Task: estimate the DFT (PBE) result for Ta2NbVO10 in Pm, No. 6 (uniaxial strain ∥ [001]: +0.75%).
Answer: maximum first-shell bond length around tantalum 2.273 angstrom and strain averaged over the two transverse directions -0.272 %

Q: What does DFT-LDA give for Ta3VO10 in Pm (+2.4% biaxial strain in the (001) plane)?
A: The maximum first-shell bond length around tantalum is 2.180 angstrom and the ε⊥ (normal to the (001) plane) is -1.804 %.

Task: estimate the DFT (r2SCAN) result for TiTaVSi6 in P2 (+2% uniaxial strain along [010]).
Answer: maximum first-shell bond length around tantalum 2.718 angstrom and strain averaged over the two transverse directions -0.281 %

Task: estimate the DFT (r2SCAN) result for TaSiCSn in Pmm2, No. 25 (pressurized to 2.5 GPa).
Answer: maximum first-shell bond length around tantalum 3.076 angstrom and relative change in volume ΔV/V0 -1.884 %

Q: What does DFT (r2SCAN) give for Ta2Nb3C5 in Immm?
A: The maximum first-shell bond length around tantalum is 2.240 angstrom.

Task: estimate the DFT (PBE) result for TaSi3C4 in Cm, No. 8 ((100) plane strained biaxially by +0.5%).
Answer: maximum first-shell bond length around tantalum 2.737 angstrom and ε⊥ (normal to the (100) plane) -0.364 %

Task: estimate the DFT (r2SCAN) result for HfTa2NbO8 in Imm2, No. 44 (uniaxial strain ∥ [010]: -2%).
Answer: maximum first-shell bond length around tantalum 2.081 angstrom and strain averaged over the two transverse directions 0.497 %

Q: What does DFT (r2SCAN) give for Ta3VN4O4 in Cm, No. 8 (uniaxial strain ∥ [010]: +3%)?
A: The maximum first-shell bond length around tantalum is 2.271 angstrom and the strain averaged over the two transverse directions is -0.810 %.

Q: What does DFT (PBE) give for Ta2O5 in Pmmn (+0.75% uniaxial strain along [010])?
A: The maximum first-shell bond length around tantalum is 2.240 angstrom and the strain averaged over the two transverse directions is -0.250 %.

Task: estimate the DFT (r2SCAN) result for Ta6NbC7 in Immm, No. 71 ((010) plane strained biaxially by +1%).
Answer: maximum first-shell bond length around tantalum 2.261 angstrom and ε⊥ (normal to the (010) plane) -0.298 %

Q: What does DFT (PBEsol) give for TaNb2CN2 in Immm, No. 71?
A: The maximum first-shell bond length around tantalum is 2.199 angstrom.

Q: What does DFT (PBE) give for Ta3Co8Al in C2/m, No. 12 (pressurized to 3 GPa)?
A: The maximum first-shell bond length around tantalum is 2.806 angstrom and the relative change in volume ΔV/V0 is -1.251 %.

Task: estimate the DFT (r2SCAN) result for ordered Ta0.25Nb0.75O2 in Pmmm, No. 47 ((001) plane strained biaxially by +0.5%).
Answer: maximum first-shell bond length around tantalum 2.063 angstrom and ε⊥ (normal to the (001) plane) -0.223 %

Task: estimate the DFT (PBE) result for HfTa2Nb4N7 in Cm, No. 8 ((001) plane strained biaxially by -0.5%).
Answer: maximum first-shell bond length around tantalum 2.266 angstrom and ε⊥ (normal to the (001) plane) 0.471 %

Task: estimate the DFT (PBE) result for TaNbRu5Co in Immm, No. 71 (uniaxial strain ∥ [100]: -1.5%).
Answer: maximum first-shell bond length around tantalum 2.731 angstrom and strain averaged over the two transverse directions 0.448 %

Task: estimate the DFT (r2SCAN) result for TiTaC2 in Pmmn, No. 59.
Answer: maximum first-shell bond length around tantalum 2.229 angstrom

Q: What does DFT (r2SCAN) give for β-TaNO in P21/c (-1.2% uniaxial strain along [001])?
A: The maximum first-shell bond length around tantalum is 2.157 angstrom and the strain averaged over the two transverse directions is 0.282 %.

Task: estimate the DFT (PBEsol) result for ZrTa3Si4 in Pmm2, No. 25 (pressurized to 1.5 GPa).
Answer: maximum first-shell bond length around tantalum 2.958 angstrom and relative change in volume ΔV/V0 -0.905 %

Task: estimate the DFT (r2SCAN) result for TaNbO5 in Pmc21, No. 26 ((001) plane strained biaxially by -1.5%).
Answer: maximum first-shell bond length around tantalum 2.046 angstrom and ε⊥ (normal to the (001) plane) 0.975 %

Q: What does DFT (r2SCAN) give for Ta2MoC3 in C2/m, No. 12 (uniaxial strain ∥ [001]: -0.75%)?
A: The maximum first-shell bond length around tantalum is 2.260 angstrom and the strain averaged over the two transverse directions is 0.198 %.

Q: What does DFT (r2SCAN) give for Ta3Ti2C5 in C2/m, No. 12 (uniaxial strain ∥ [010]: +0.75%)?
A: The maximum first-shell bond length around tantalum is 2.238 angstrom and the strain averaged over the two transverse directions is -0.113 %.

Task: estimate the DFT (PBE) result for ordered Ta0.5Nb0.5P in Imm2, No. 44.
Answer: maximum first-shell bond length around tantalum 2.545 angstrom

Q: What does DFT (r2SCAN) give for TaTiWMo in Pmmn, No. 59 (uniaxial strain ∥ [100]: -1.5%)?
A: The maximum first-shell bond length around tantalum is 2.810 angstrom and the strain averaged over the two transverse directions is 0.537 %.

Task: estimate the DFT (PBEsol) result for TaWMo6 in Pm, No. 6 ((001) plane strained biaxially by -0.5%).
Answer: maximum first-shell bond length around tantalum 2.769 angstrom and ε⊥ (normal to the (001) plane) 0.483 %

Q: What does DFT (PBE) give for ordered Ta0.25Nb0.75Bi in Pmm2, No. 25 (pressurized to 6 GPa)?
A: The maximum first-shell bond length around tantalum is 2.853 angstrom and the relative change in volume ΔV/V0 is -4.774 %.

Q: What does DFT (PBE) give for ordered Ta0.5Nb0.5N in Pmm2, No. 25?
A: The maximum first-shell bond length around tantalum is 2.238 angstrom.

Task: estimate the DFT (PBE) result for TaNb2VO10 in Pm (-2.4% uniaxial strain along [010]).
Answer: maximum first-shell bond length around tantalum 2.274 angstrom and strain averaged over the two transverse directions 0.786 %

Task: estimate the DFT (r2SCAN) result for TaNb3Si3Ge in Pm, No. 6 (uniaxial strain ∥ [001]: +2.4%).
Answer: maximum first-shell bond length around tantalum 2.805 angstrom and strain averaged over the two transverse directions -1.007 %

Q: What does DFT (PBE) give for NbTaV2O8 in Pm, No. 6 ((001) plane strained biaxially by +1%)?
A: The maximum first-shell bond length around tantalum is 2.154 angstrom and the ε⊥ (normal to the (001) plane) is -1.169 %.

Task: estimate the PBE+D3(BJ) result for Ta2WMoS8 in Pmm2, No. 25 (uniaxial strain ∥ [100]: +2.4%).
Answer: maximum first-shell bond length around tantalum 2.458 angstrom and strain averaged over the two transverse directions -0.411 %

Task: estimate the PBE+D3(BJ) result for GaTaSe4 in P2/m (+1.5% uniaxial strain along [001]).
Answer: maximum first-shell bond length around tantalum 2.610 angstrom and strain averaged over the two transverse directions -0.378 %

Q: What does DFT (PBE) give for LaAlTa2O8 in C2, No. 5 ((100) plane strained biaxially by -1%)?
A: The maximum first-shell bond length around tantalum is 2.069 angstrom and the ε⊥ (normal to the (100) plane) is 0.419 %.